DFT results

Calculations on NbTa5Mo6 (space group Immm) with HSE06 yield a calculated band gap of 0.00 eV.